1. Si(nPr)(OMe)3 adsorbed on W(110), with half a layer of O in threefold hollows (2×1), molecularly adsorbed at 0.59 per nm²: rev-vdW-DF2 d_min(O_ads-W_surf) 2.41 Å